Ba<sub>5</sub>Sc<sub>2</sub>NbO<sub>9</sub>Br<sub>2</sub> (space group P4mm) was studied in r2SCAN meta-GGA, where its atomic volume equals 18 A^3/atom.

Within r2SCAN meta-GGA, ZrOs<sub>2</sub>Si<sub>2</sub> (space group I4/mmm) is found to have an atomic volume of 16 A^3/atom.

Sc2WO6 (space group P212121) was studied in r2SCAN meta-GGA, where its atomic volume equals 12 A^3/atom.

Hf4Cd4InB6 (space group P3m1) was studied in r2SCAN meta-GGA, where its atomic volume equals 15 A^3/atom.

Within r2SCAN meta-GGA, PbBe<sub>2</sub>Si<sub>2</sub>O<sub>7</sub> (space group Pmn2<sub>1</sub>) is found to have an atomic volume of 11 A^3/atom.

Within r2SCAN+rVV10, Cs<sub>4</sub>ZnSe<sub>3</sub> (space group P2<sub>1</sub>3) is found to have an atomic volume of 39 A^3/atom.

Zn2(NH2)F3 (space group C2) was studied in HSE06 hybrid DFT, where its atomic volume equals 15 A^3/atom.

Within r2SCAN meta-GGA, Li<sub>13</sub>MgScZr<sub>6</sub>N<sub>14</sub> (space group P3) is found to have an atomic volume of 10 A^3/atom.

La<sub>3</sub>Cu<sub>3</sub>As<sub>4</sub> (space group I-43d) was studied in r2SCAN meta-GGA, where its atomic volume equals 21 A^3/atom.

Within r2SCAN meta-GGA, Na<sub>2</sub>Nb<sub>3</sub>O<sub>6</sub> (space group P6<sub>3</sub>/mcm) is found to have an atomic volume of 12 A^3/atom.

Within r2SCAN meta-GGA, LiPrO2 (space group P21/c) is found to have an atomic volume of 13 A^3/atom.

Co<sub>2</sub>Ni<sub>5</sub>In (space group I4/mmm) was studied in r2SCAN meta-GGA, where its atomic volume equals 12 A^3/atom.

Pt4SnSb3 (space group P63/mmc) was studied in r2SCAN meta-GGA, where its atomic volume equals 21 A^3/atom.

Within r2SCAN meta-GGA, PbCdO<sub>2</sub> (space group C2/c) is found to have an atomic volume of 17 A^3/atom.

NaBaZrSbO6 (space group P4/nmm) was studied in r2SCAN meta-GGA, where its atomic volume equals 14 A^3/atom.

Ga<sub>2</sub>AlTaSb<sub>2</sub>O<sub>12</sub> (space group P2/c) was studied in r2SCAN meta-GGA, where its atomic volume equals 10 A^3/atom.